DFT results

r2SCAN gives ScHf3C2Te2 (P-6m2) an E_f of -1.01 eV per atom.